Calculated properties

1. rhombohedral Ge1 Sb2 Se2 Te2 in #160, sheet, 1L: LDA (remark: doubtful) CBM depth below vacuum 5.77 eV
2. cubic Mg2 Si1 in #225, (110) surface, 9.0 Å thick layer: HSE06 CBM depth below vacuum 3.12 eV
3. trigonal Hg1 S1 Se1 Zn1 in #156, (11-20) surface, 4.1 Å thick layer: PBE CBM depth below vacuum 3.93 eV
4. monoclinic Al1 B1 N2 in #8, (010) surface, 5.3 Å thick layer: HSE06@PBE CBM depth below vacuum 2.69 eV
5. ferroelectric LiTaO3 in #161, (11-20) surface, 5.1 Å thick layer: PBE CBM depth below vacuum 2.37 eV
6. Cd1 Se1, (10-10) film, approximately 8 Å thick: PBE CBM depth below vacuum 4.38 eV
7. trigonal As2 B3 Sb1 in #156, (11-20) surface, 3.5 Å thick layer: revTPSS CBM depth below vacuum 4.09 eV
8. monoclinic S6 Sn2 V1 in #12, sheet, N = 2 layers: r2SCAN+rVV10 (remark: doubtful: the cells may differ in a second way, such as a distortion that only some of them made, so their differences needn't come from the stated change) CBM depth below vacuum 6.20 eV
9. HfZrSe4 in C2/m, sheet, 2 layers: PBE CBM depth below vacuum 5.15 eV
10. NbSe2Br2 in P-1, sheet, 2 layers: PBEsol CBM depth below vacuum 4.23 eV
11. zinc-blende SiGe in F-43m, (110) surface, 9.8 Å film, hydrogen-capped: WC CBM depth below vacuum 3.51 eV
12. thenardite (Na2SO4), (010) surface, 7.3 Å thick layer: rSCAN CBM depth below vacuum 1.75 eV
13. trigonal Ge2 Sb2 Se5 in #164, sheet, 1L: HSE06@PBE CBM depth below vacuum 4.51 eV
14. LaSi2TaO8 in I-4m2, (100) surface, 10.3 Å film: HSE06 CBM depth below vacuum 3.48 eV
15. In5P2As3 in R3m, (11-20) surface, 8.6 Å film: r2SCAN CBM depth below vacuum 4.03 eV
16. F1 Tl1, sheet: PBE CBM depth below vacuum 2.05 eV